formula	symmetry	case	method	VBM depth below vacuum [eV]
NbCrGaO$_{6}$ (110)	P4$_{2}$nm	3 O termination above Ga$_{2}$Cr$_{2}$Nb$_{2}$O$_{6}$, from the bulk band edges	HSE06 hybrid DFT	7.57
ZrCa$_{6}$Se$_{8}$ (210)	Fm-3m	Se termination above Ca$_{4}$Se$_{2}$, from the bulk band edges	r²SCAN+rVV10	5.08
Sr$_{3}$Te$_{2}$Se (10-10)	P-3m1	Sr (out of SrTe) termination above Te (out of SrTe) and SrSe, from the bulk band edges	r²SCAN+rVV10	3.00
TaMg$_{2}$N$_{3}$ (110)	C2/c	MgN termination above Mg, from the bulk band edges	r2SCAN meta-GGA	4.27
alpha-W$_{2}$La$_{2}$O$_{9}$ (001)	-	O termination above O and O, from the bulk band edges	r2SCAN meta-GGA	7.44
MgHgS2	P-4m2	(112) surface, ending in MgHgS2 over MgHgS2, from the bulk band edges	r2SCAN meta-GGA	6.24
AlIn$_{3}$Sb$_{4}$ (110)	P-43m	In$_{2}$Sb$_{2}$ termination above InAlSb$_{2}$, from the bulk band edges	HSE06 hybrid DFT	4.91
Ag$_{3}$SbSe$_{2}$S$_{2}$ (100)	C2	Ag termination above Se, from the bulk band edges	r²SCAN+rVV10	5.52